Pd3TeO6 (C2/m)
functional: r2SCAN
magnetization M: 0.0 μ_B/atom

Cd3I5Cl (P31m)
functional: rev-vdW-DF2
magnetization M: 0.0 μ_B/atom

K4ZnSeS2 (P-1)
functional: HSE06
magnetization M: 0.0 μ_B/atom

Sc4Ga2O9 (Cmc21)
functional: HSE06
magnetization M: 0.0 μ_B/atom

SiB8O8F12 (P1)
functional: r2SCAN
magnetization M: 0.0 μ_B/atom

ordered In0.5Ga0.5S (P2/m)
functional: r2SCAN+rVV10
magnetization M: 0.0 μ_B/atom

BaCrP2O7 (P-1)
functional: r2SCAN+U
magnetization M: 0.0 μ_B/atom

NaTl2LaS3 (P21/m)
functional: r2SCAN+rVV10
magnetization M: 0.0 μ_B/atom

Ge5As5P24 (P-1)
functional: r2SCAN+rVV10
magnetization M: 0.0 μ_B/atom

Na12HfO6 (R-3)
functional: r2SCAN
magnetization M: 0.0 μ_B/atom

BaB3N3F2 (P-1)
functional: r2SCAN+rVV10
magnetization M: 0.0 μ_B/atom

Y2NiGeO6 (P21/c)
functional: r2SCAN+U
magnetization M: 0.0 μ_B/atom

ZrI2 (R-3m)
functional: r2SCAN+rVV10
magnetization M: 0.0 μ_B/atom

NaRuO2 (C2/m)
functional: r2SCAN
remark: the magnetic order is undecided
magnetization M: 0.2 μ_B/atom

Nb3Si2 (P4/mbm)
functional: r2SCAN
magnetization M: 0.0 μ_B/atom

In2TeSe2 (I41md)
functional: r2SCAN+rVV10
magnetization M: 0.0 μ_B/atom